| Formula | Space group | Case | Method | Remark | Result |
|---|---|---|---|---|---|
| Ga6 Hf1 Mo1 | No. 123 | point defect Ti_{Hf}, 1 in every 4 substituted | BEEF-vdW | doubtful: it includes the strain energy of another functional's geometry | ΔE_sub 0.0 eV |
| B6 Ta1 W2 | No. 166 | - | DFT-PBEsol | - | compression modulus 324 GPa |
| Al3 Rh1 Ta2 | No. 194 | point defect Hf_{Ta}, 1 in every 12 substituted | DFT-r2SCAN | - | cell length a 5.154 angstrom; c lattice constant 7.993 angstrom; average bond length at the dopant site (16 nearest neighbors) 3.024 angstrom; relative change in mean atomic volume 0.767 % |
| Cu2 Ge1 Y2 | No. 12 | - | MS-B86bl | - | density of states within about 0.4 eV of the Fermi energy 0.610 states/eV per atom |
| cubic Laves phase lanthanum dialuminide | No. 227 | point defect Sn_{Al}, 1 in every 32 substituted | r2SCAN-L | - | density of states within about 0.4 eV of the Fermi energy 0.542 states/eV per atom |
| Fe3 Pd1 Pt2 (110) | No. 123 | 7.6 Å thick layer | DFT-PBEsol | - | net spin moment 1.7 Bohr magnetons per atom |
| Cu2 Ga9 Sc3 | No. 12 | - | r2SCAN+SOC | - | density of states within about 0.4 eV of the Fermi energy 0.325 states/eV per atom |
| L12 PtNi3 (311) | - | 6.5 Å thick layer | DFT-PBEsol | doubtful | net spin moment 0.6 Bohr magnetons per atom |
| HNiOCl | P63mc | (11-20) surface, 8.3 Å film | DFT-r2SCAN | - | surface energy 0.5 J/m2 |
| Sc4FeBi | C2/c | (010) surface, 12.4 Å film | DFT-r2SCAN | - | surface energy 0.6 J/m2 |
| Ga1 In1 Se2 | No. 156 | - | PET-OMAD-S+D3(BJ) (machine-learned potential) | - | volume 25 Å^3/atom |
| As1 P1 Rh2 Ti2 | No. 115 | - | DFT-PBEsol | - | calculated band gap E_g 0.8 eV |